DFT results

Task: estimate the WC result for TaW2N3 [R32] (remark: doubtful: it includes the strain energy of another functional's geometry).
Answer: energy of mixing from WN and TaN in the P-6m2 structure -4.964 meV/atom